Calculated properties

Sr3PbO4 (space group #38) by hybrid DFT (HSE06) (remark: doubtful: it includes the strain energy of another functional's geometry) → PbO–SrO mixing energy (Pbcm endmembers as reference) 16.62 meV/atom
SrPbO2 (space group Pmc21) by hybrid DFT (HSE06) (remark: doubtful: it includes the strain energy of another functional's geometry) → PbO–SrO mixing energy (Pbcm endmembers as reference) 33.33 meV/atom